First-principles data

HfZrO4 (Pc), Ag on Hf's site, polar orthorhombic phase, Hf and Zr in alternate (001) planes, charge -3, atom: Zr with 7 O at 1.99 to 2.35 Å, 3.6 Å from the defect
functional: r2SCAN ΔSCF
remark: such values missed their lab check, which had only other elements
Zr 3d core-level shift relative to the perfect crystal: -0.72 eV
initial-state contribution to the Zr 3d core-level shift relative to the perfect crystal: -0.65 eV
final-state contribution to the Zr 3d core-level shift relative to the perfect crystal: -0.07 eV

monoclinic ZrO2 (P21/c), Cu on Zr's site, charge -3, atom: Zr with 7 O at 1.95 to 2.32 Å, 4.1 Å from the defect
functional: r2SCAN ΔSCF
remark: such values missed their lab check, which had only other elements; less sure, as charge may have moved towards the hole
Zr 3d core-level shift relative to the perfect crystal: -0.91 eV
final-state contribution to the Zr 3d core-level shift relative to the perfect crystal: -0.11 eV

orthorhombic Hf0.5Zr0.5O2(100) on amorphous SiO2, Zr atom (bonded to 6 O at 2.01 to 2.36 Å; 2.2 Å from the defect's centre; 3.7 Å into the orthorhombic Hf0.5Zr0.5O2 from the interface) at an O vacancy (charge 0; 1.8 Å into the orthorhombic Hf0.5Zr0.5O2 from the interface) in a stack
functional: PBEsol ΔSCF on HSE06 geometries
remark: atoms' shifts narrowly missed their lab check; one small model of the interface; the alloy is an ordered stand-in
core-level Zr 3d binding-energy shift (relative to the mean line inside the orthorhombic Hf0.5Zr0.5O2 without the defect): -0.98 eV
initial-state part of the Zr 3d shift (relative to the mean line inside the orthorhombic Hf0.5Zr0.5O2 without the defect): -0.60 eV
final-state binding-energy shift ΔE_final of Zr 3d w.r.t. the interior average of defect-free o-phase Hf0.5Zr0.5O2: -0.38 eV

ZrSiO4 (I41/amd), vacancy of O next to a vacancy of O, charge 0, atom: Zr with 6 O at 2.12 to 2.32 Å, 2.2 Å from the defect
functional: HSE06 ΔSCF on r2SCAN geometries
remark: such values missed their lab check, which had only other elements
Zr 3d core-level shift relative to the perfect crystal: -1.70 eV

alpha-quartz SiO2 (P3_221, no. 154), O_i-Zr_Si complex, charge 0, atom: Zr with 5 O at 1.94 to 2.17 Å, part of the defect
functional: r2SCAN ΔSCF
remark: such values missed their lab check, which had only other elements
Zr 3d core-level binding energy shift relative to substitutional Zr on the Si site in charge state 0: 0.03 eV
initial-state Zr 3d binding-energy shift with respect to the Zr_Si defect with charge 0: 0.11 eV
Zr 3d XPS shift due to final-state effects (referenced to zirconium substituting for silicon in the 0 charge state): -0.08 eV